DFT results

Calculations on the tetragonal TiGaAl2 (112) surface in #139 with r²SCAN yield a work function of 4.15 eV.
Calculations on hexagonal CrVN2 in #187 with r²SCAN yield a density of 6.43 g/cm³, an energy above competing phases of 187 meV/atom, a cohesive energy of 5.36 eV/atom and a states at Fermi level of 0.32 per eV per atom.
Calculations on rhombohedral ZrNbFe3Rh in #160 with r²SCAN yield an energy of formation of -0.22 eV per atom.
With r²SCAN, we obtain for Sr6Ni3O11 in Immm a volume of 13.3 Å³ per atom.